LDA run on ordered GeS0.25Se0.75 (No. 36), two-dimensional (2D) nanosheet, 2 layers (remark: doubtful) finished: conduction band minimum below the vacuum level = 3.87 eV
PET-OMat-S (machine-learned potential) run on PtPdV6SiGe3 (Pm) finished: vt (polycrystal) = 2.579 km s⁻¹, Debye temperature ΘD from the average sound velocity = 356.7 K
PBEsol run on NbAu2 (No. 191) finished: density of electronic states g(E) within roughly 0.4 eV on either side of the Fermi level = 0.359 states/eV per atom
r2SCAN-L run on CrRu (No. 221) finished: net magnetic moment μ = 1.03 μ_B/atom
vdW-DF run on YSc2N3 (No. 164), point defect Al_Sc, 1 in 8 (remark: doubtful: it includes the strain energy of another functional's geometry) finished: substitution energy = 2.65 eV
LDA run on SrZn2AlSi (No. 107), (100) surface plane, 4.2 Å film (remark: doubtful: it includes the strain energy of another functional's geometry) finished: surface energy σ = 1.23 J/m^2
r2SCAN run on K2Li4SbAs (No. 25) finished: mean atomic volume = 25.5 Å³/atom
HSE06 run on Mg2C (No. 225), point defect Nb_Mg, 1 in 32 (remark: doubtful: the moment doesn't fit the electron count, so bands are partly filled on this k-mesh) finished: calculated largest gap near EF = 1.212 eV, calculated HOMO-LUMO energy gap ΔEHL = 0.000 eV, M_tot per cell = 2 μB, highest spin moment of any atom = 1.166 μB
HSE06 run on La2YNi (Pnma), (110) surface, 8.6 Å film (remark: doubtful: it includes the strain energy of another functional's geometry) finished: surface energy σ = 0.89 J/m^2
r2SCAN+rVV10 run on Hf2Pt2Se3Te5 (No. 1), point defect Fe_Pt (site 2 of 2), 1 in 4 finished: cell parameter a = 3.862 angstrom, length of lattice vector b = 6.686 angstrom, unit cell dimension c = 12.77 angstrom, avg. dopant–NN distance (6 neighbors) = 2.551 angstrom, relative change in volume per atom = -0.898 %
LDA (VWN) run on Ni6SiS2 (No. 107), (100) surface plane, 6.9 Å film finished: density of electronic states g(E) within roughly 0.2 eV on either side of the Fermi level = 0.768 states/eV per atom
DD-r2SCANH run on ordered In0.125Al0.875N (No. 6), point defect C_N (site 2 of 8), 1 in 16 finished: M_tot per cell = 1 μB, highest spin moment of any atom = 0.375 μB